Computed values

Formula & Space group & System & Functional & Remark & Formation energy [eV] \\
\hline
Sc4InAlN6 & Pm & neutral Sc vacancy (site 1 of 4), 24-atom cell, from the pure elements & r²SCAN & - & 9.68 \\
Cu$_{5}$AlP & P4/mmm & neutral copper vacancy (V$_{Cu}$) (12-fold site), 28-atom supercell, elemental reference states & GGA-PBEsol & - & 0.83 \\
Cu$_{2}$InAlO$_{4}$ & Pmma & neutral aluminum vacancy (V$_{Al}$), 32-atom supercell, elemental reference states & r²SCAN & - & 9.76 \\
ScAgCuAl & F$\bar{4}$3m & neutral aluminum vacancy (V$_{Al}$), 32-atom supercell, elemental reference states & MS-B86bl & doubtful: it includes the strain energy of another functional's geometry & 2.62 \\
Cd$_{4}$Hg$_{2}$Se$_{5}$Te & P3m1 & neutral interstitial hydrogen (H$_{i}$), 48-atom supercell, elemental reference states & MACE-MPA-0+D3(BJ) (machine-learned potential) & - & 0.99 \\
SrRuCoO$_{6}$ & P312 & neutral oxygen vacancy (V$_{O}$), 27-atom supercell, elemental reference states & TM & doubtful: it includes the strain energy of another functional's geometry & 2.07 \\
FeIr$_{4}$ZnGa$_{2}$ & P4/mmm & neutral interstitial nitrogen (N$_{i}$), 32-atom supercell, elemental reference states & r2SCAN+rVV10 & doubtful: it includes the strain energy of another functional's geometry & 3.40 \\
Mg$_{3}$S$_{2}$Se & Cc & neutral selenium-on-magnesium antisite (Se$_{Mg}$) (site 1 of 3), 48-atom supercell, elemental reference states & MACE-MPA-0 (machine-learned potential) & - & 4.49 \\
LiBa$_{3}$Ru$_{2}$O$_{9}$ & P$\bar{3}$m1 & neutral oxygen vacancy (V$_{O}$) (next to 2 Ru), 30-atom supercell, elemental reference states & r2SCAN+rVV10 & - & 3.20 \\
Au$_{4}$In$_{2}$Sb & P2$_{1}$/m & neutral gold vacancy (V$_{Au}$) (8-fold site), 28-atom supercell, elemental reference states & r²SCAN & - & 0.53 \\
Mg$_{3}$Pd$_{4}$Al & I4/mmm & neutral aluminum vacancy (V$_{Al}$), 32-atom supercell, elemental reference states & r2SCAN+D3(BJ) & - & 2.76 \\
Mg$_{4}$Rh$_{5}$Zn & P4/mmm & neutral zinc vacancy (V$_{Zn}$), 40-atom supercell, elemental reference states & r2SCAN+SOC & doubtful: it includes the strain energy of another functional's geometry & 3.09 \\
Nb$_{2}$IrRh & P4/mmm & neutral niobium-on-iridium antisite (Nb$_{Ir}$), 32-atom supercell, elemental reference states & r²SCAN & - & 1.86 \\
Y$_{4}$ZnN$_{3}$ & P6$_{3}$/mmc & neutral interstitial hydrogen (H$_{i}$), 48-atom supercell, elemental reference states & r²SCAN & - & -0.33 \\
MgHgZn$_{4}$Te$_{6}$ & Cm & neutral interstitial copper (Cu$_{i}$), 36-atom supercell, elemental reference states & HSE & doubtful: it includes the strain energy of another functional's geometry & 1.96 \\
Ir$_{2}$RhNiAl$_{4}$ & P4mm & neutral nickel-on-iridium antisite (Ni$_{Ir}$) (8-fold site), 32-atom supercell, elemental reference states & DFT-LDA & doubtful: it includes the strain energy of another functional's geometry & 0.78 \\